Calculated properties

Calculations on Ge2BiInTe5 (space group R3m) with rev-vdW-DF2 yield a cell volume per atom of 30.7 A^3/atom. Calculations on Al₄AsSb₃ (space group Cmmm) (at 2 GPa) with r2SCAN yield a computed electronic band gap of 0.00 eV. With LDA, we obtain for Ti₂ZrMoSi₄ (space group Pm) (uniaxial [100] strain of +1.2%) a cell volume per atom of 14.7 A^3/atom. With LDA, we obtain for Sn₂AsBr (space group Amm2) (uniaxial [100] strain of +3%) an energy relative to the unstrained structure of 3.042 meV/atom and a uniaxial normal stress (compression negative) of 1.367 GPa. With LDA+SOC, we obtain for Si₂GeSn (space group R3m) (under biaxial strain of -3.6% in the (0001) plane) a DOS near E_F (about ±0.2 eV) of 0.171 states/eV per atom and a Fermi-surface average of v_F of 5.167 10⁵ m/s. Calculations on LiCo₂Ga₃O₈ (space group Pmna) with PBE+U yield a unit-cell parameter a of 5.789 Å, a unit-cell edge length b of 5.706 Å and a c lattice constant of 8.254 Å. With HSEsol, we obtain for InGaO3 (space group Cm) (+2% uniaxial strain along [010], other dimensions held) (remark: doubtful: it includes the strain energy of another functional's geometry) an energy relative to the unstrained structure of 10.78 meV/atom. With PBE, we obtain for BaZrNi10 (space group P6/mmm) (-2% biaxial strain in the (0001) plane) a DOS near E_F (about ±0.4 eV) of 1.136 states/eV per atom, a spin polarisation in the vicinity of the Fermi level of -32.31 %, a largest single-site spin moment (m_max) of 0.384 Bohr magnetons, an energy relative to the unstrained structure of 10.17 meV/atom and an average in-plane stress (σ_xx + σ_yy)/2 (tensile > 0) of -5.813 GPa. With r2SCAN+rVV10, we obtain for TiHfSiGe (space group Pmmm) (with the lattice vectors of TiNbSiGe) a DOS near E_F (about ±0.2 eV) of 0.484 states/eV per atom. Calculations on Zr₂FeAu₃ (space group R3̄m) with optB86b-vdW (remark: doubtful) yield a cell volume per atom of 17.6 A^3/atom. With PET-MAD-S 1.6 (machine-learned potential), we obtain for orthorhombic tridymite (SiO₂) (space group C222₁) (under biaxial strain of +1.2% in the (001) plane) an energy relative to the unstrained structure of 0.718 meV/atom and an average in-plane stress (σ_xx + σ_yy)/2 (tensile > 0) of 0.706 GPa. Calculations on Nb (space group Im-3m) (-1% biaxial strain in the (001) plane) with PBE yield a DOS near E_F (about ±0.2 eV) of 1.539 states/eV per atom, a Fermi-surface average of v_F of 5.518 10⁵ m/s, an energy relative to the unstrained structure of 2.231 meV/atom and an average in-plane stress (σ_xx + σ_yy)/2 (tensile > 0) of -2.276 GPa.